{"compound": "Ge dangling bond back-bonded to two Ge and one O near the HfO2/Ge(001) interface", "system": "0.4 Å into the Ge from interface 2, the lower (001) face of Ge against HfO2, total charge -1, reaction: Ge-H + H in a bond of the channel → bare Ge + H2", "method": "r²SCAN", "remark": "one path at one site in one model; the bonds that change differ from those named; may include a change elsewhere in the stack; an end point may not be fully relaxed; the products have a lower arrangement; not checked against measurements", "energy of the final state relative to the neutral dangling bond alone, H2 in the gas and an electron at the conduction edge of Ge [eV]": 0.01}